First-principles data

## Ag2InGaSe4 (I-4), (110) surface, ending in AgGaSe2 over Se, from the bulk band edges
HSE06 results
E_vac − E_VBM: 6.04 eV

## (1 1 0)-oriented Be₂PN₃ surface (Cmc2₁, #36), terminated by BePN₂ over BeN, from the bulk band edges
HSE06 results
E_vac − E_VBM: 7.58 eV

## Ta2Ni3S8 (Pbam), (010) surface, ending in S over Ni and S, from the bulk band edges
HSE06 results
E_vac − E_VBM: 6.30 eV

## (2 1 1)-oriented spinel magnesium thioindate surface, terminated by a half-occupied layer of In₂S₄ over S, from the bulk band edges
r2SCAN results
E_vac − E_VBM: 7.52 eV

## (0 1 1)-oriented LaP₇ surface (P2₁/c, #14), terminated by P (out of LaP₂) over a half-occupied layer of P, 2 P, LaP (out of LaP₂) and 2 P, from the bulk band edges
r2SCAN results
E_vac − E_VBM: 5.39 eV

## Nd2TeS2 (P-3m1), (10-10) surface, ending in half a plane of Te over NdS, from the bulk band edges
r2SCAN+rVV10 results
remark: 4f levels left out
E_vac − E_VBM: 5.61 eV

## (1 0 0)-oriented Sr₃CoRuO₆ surface (C2/c, #15), terminated by O over Sr, from the bulk band edges
r2SCAN+U results
E_vac − E_VBM: 4.04 eV

## MgCd3S4 (P-43m), (210) surface, ending in Cd (out of MgCd) over half a plane of S, half a plane of Cd and 2 S, from the bulk band edges
HSE06 results
E_vac − E_VBM: 6.47 eV

## (0 1 0)-oriented C₈H₁₀K₂N₂Zn surface (C2/c, #15), terminated by 2 H over a half-occupied layer of H and 2 C, from the bulk band edges
r2SCAN+rVV10 results
E_vac − E_VBM: 5.71 eV

## AlSiO₃(OH) (P2₁/c, #14), (1 0 1̄) slab, terminated by O over H, from the bulk band edges
r2SCAN results
E_vac − E_VBM: 8.01 eV

## (1 0 1)-oriented scheelite-type gadolinium orthovanadate surface, terminated by Gd over O, from the bulk band edges
HSE06 results
E_vac − E_VBM: 6.75 eV

## (0 1 0)-oriented RuP₂O₇ surface (P1̄, #2), terminated by PO over O and O, from the bulk band edges
r2SCAN results
E_vac − E_VBM: 7.25 eV